Calculations on beta-Be with r2SCAN yield a Re εr at 633 nm wavelength of 0.22 and an imaginary part of the dielectric function at 633 nm of 10. With r2SCAN, we obtain for monoclinic Pu₂Cl₃F₂ (C2/m) a minimum Pu–F interatomic distance of 2.39 Å and a minimum Pu–Cl interatomic distance of 2.83 Å. Calculations on trigonal Ta₂FeK₃O₉ (P3̄m1) with r2SCAN+U yield a μ_0M_s of 0.42 T and a spin polarisation at the Fermi level of -96 %. With r2SCAN+rVV10, we obtain for Sr11Sb10 (I4/mmm) a bulk modulus under hydrostatic loading of 37.4 GPa.